formula & symmetry & system & functional & remark & result \\
\hline
Ba$_{2}$AuAs & Fm$\bar{3}$m & hole-type charge carriers & HSE06 + spin-orbit coupling & - & thermopower at 300 K for a doping level of 1e+18 cm⁻³ 534 uV/K; thermopower at 300 K for a doping level of 1e+19 cm⁻³ 337 uV/K; thermopower at 300 K for a doping level of 1e+20 cm⁻³ 156 uV/K; thermopower at 300 K for a doping level of 1e+21 cm⁻³ 72 uV/K \\
RbPbPS$_{4}$ & P2$_{1}$2$_{1}$2$_{1}$ & hole-type charge carriers & r2SCAN + spin-orbit coupling & - & thermopower at 300 K for a doping level of 1e+18 cm⁻³ 717 uV/K; thermopower at 300 K for a doping level of 1e+19 cm⁻³ 519 uV/K; thermopower at 300 K for a doping level of 1e+20 cm⁻³ 322 uV/K; thermopower at 300 K for a doping level of 1e+21 cm⁻³ 135 uV/K \\
Li$_{4}$UO$_{5}$ & I4/m & hole-type charge carriers & HSE06 + spin-orbit coupling & - & thermopower at 300 K for a doping level of 1e+18 cm⁻³ 656 uV/K; thermopower at 300 K for a doping level of 1e+19 cm⁻³ 459 uV/K; thermopower at 300 K for a doping level of 1e+20 cm⁻³ 274 uV/K; thermopower at 300 K for a doping level of 1e+21 cm⁻³ 139 uV/K \\
Ag$_{2}$HgGeSe$_{2}$S$_{2}$ & Fmm2 & n-type carriers & r2SCAN + spin-orbit coupling & The undoped crystal's own electrons and holes change the coefficient by 10 μV/K or more up to 10¹⁸ per cm³ at 600 K and up to 10¹⁹ at 900 K, and the second set's often at heavier doping and lower temperature too. Those values hang on the gap, and on giving electrons and holes the same relaxation time. r2SCAN usually makes a gap too narrow. HSE06 gives these bands a gap of 0.82 eV & thermopower at 300 K for a doping level of 1e+18 cm⁻³ -168 uV/K; thermopower at 300 K for a doping level of 1e+19 cm⁻³ -60 uV/K \\